{"formula": "BiThTe", "sg": "P4/nmm", "xc": "r²SCAN+rVV10", "formation enthalpy [eV per atom]": -1.1}
{"formula": "Be₂GeSe₄", "sg": "I4̄", "xc": "r²SCAN", "formation enthalpy [eV per atom]": -0.6}
{"formula": "Ca₂Au₃Bi", "sg": "Pmm2", "xc": "r²SCAN", "formation enthalpy [eV per atom]": -0.7}
{"formula": "BiSn₂Se₃Br", "sg": "Cm", "xc": "r²SCAN+rVV10", "formation enthalpy [eV per atom]": -0.5}
{"formula": "Mg₃NCl₃", "sg": "Pm3̄m", "xc": "r²SCAN+rVV10", "formation enthalpy [eV per atom]": -1.5}
{"formula": "TlPb₃Se₃F", "sg": "P3m1", "xc": "rev-vdW-DF2", "formation enthalpy [eV per atom]": -0.8}
{"formula": "NbSb", "sg": "P6₃/mmc", "xc": "r²SCAN+rVV10", "formation enthalpy [eV per atom]": -0.2}
{"formula": "BiBO3", "sg": "Pnma", "xc": "r²SCAN", "formation enthalpy [eV per atom]": -1.9}
{"formula": "Mo₄PdP₅", "sg": "P6₃/mmc", "xc": "r²SCAN", "formation enthalpy [eV per atom]": -0.6}
{"formula": "K₂TlAsS₃", "sg": "Cm", "xc": "r²SCAN", "formation enthalpy [eV per atom]": -0.9}
{"formula": "AgC₄N₃", "sg": "Ima2", "xc": "r²SCAN+D4", "formation enthalpy [eV per atom]": 0.5}
{"formula": "Zn₂SeIBr", "sg": "Imm2", "xc": "HSE06+D3", "formation enthalpy [eV per atom]": -0.8}
{"formula": "ZnCN₂", "sg": "I4̄2d", "xc": "HSE", "formation enthalpy [eV per atom]": -0.1}
{"formula": "AgInTe", "sg": "Pnma", "xc": "r²SCAN", "formation enthalpy [eV per atom]": -0.2}
{"formula": "TaMnFeRu", "sg": "F-43m", "xc": "r²SCAN", "formation enthalpy [eV per atom]": -0.2}
{"formula": "Rb2UTiO6", "sg": "P4/nmm", "xc": "r²SCAN", "formation enthalpy [eV per atom]": -2.9}
{"formula": "Cs₂KBi", "sg": "P6₃/mmc", "xc": "r²SCAN+rVV10", "formation enthalpy [eV per atom]": -0.5}
{"formula": "ScNbC₂", "sg": "R3̄m", "xc": "r²SCAN", "formation enthalpy [eV per atom]": -0.7}
{"formula": "NaGa₄", "sg": "I4/mmm", "xc": "r²SCAN", "formation enthalpy [eV per atom]": -0.2}
{"formula": "Cs2TlGaF6", "sg": "Fm-3m", "xc": "r²SCAN", "formation enthalpy [eV per atom]": -2.8}
{"formula": "BiO(HCO2)", "sg": "Cmme", "xc": "r²SCAN", "formation enthalpy [eV per atom]": -1.0}
{"formula": "Ca₆As", "sg": "R3̄m", "xc": "r²SCAN", "formation enthalpy [eV per atom]": -0.4}
{"formula": "Na2SrSnS4", "sg": "I-42m", "xc": "r²SCAN+rVV10", "formation enthalpy [eV per atom]": -1.3}
{"formula": "Sb₂Br₉", "sg": "P3̄m1", "xc": "r²SCAN+rVV10", "formation enthalpy [eV per atom]": -0.4}
{"formula": "CaCu₄Zn", "sg": "P6̄m2", "xc": "r²SCAN", "formation enthalpy [eV per atom]": -0.2}
{"formula": "Ta2O5", "sg": "C2/m", "xc": "r²SCAN", "formation enthalpy [eV per atom]": -3.1, "measured": "Ta2O5 (phase not stated): formation enthalpy -489 kcal/mol (298 K)"}
{"formula": "LaNbO₄", "sg": "P2₁/c", "xc": "r²SCAN", "formation enthalpy [eV per atom]": -3.4}
{"formula": "LaNi₂", "sg": "I4₁/amd", "xc": "GGA-PBE", "formation enthalpy [eV per atom]": -0.3, "measured": "LaNi2 (phase not stated): formation enthalpy -59.9 kJ/mol"}
{"formula": "YAc₂CoO₆", "sg": "R3̄", "xc": "r²SCAN+U", "formation enthalpy [eV per atom]": -3.1}
{"formula": "LiHS", "sg": "P4/nmm", "xc": "r²SCAN", "formation enthalpy [eV per atom]": -0.8, "measured": "LiHS (phase not stated): formation enthalpy -0.869 eV/atom (298 K)"}
{"formula": "Ag₂HgTeI₂", "sg": "Cmc2₁", "xc": "HSE06+D3", "formation enthalpy [eV per atom]": -0.2}
{"formula": "Cs₄Zr₃Se₁₄", "sg": "C2/c", "xc": "r²SCAN+rVV10", "formation enthalpy [eV per atom]": -1.2}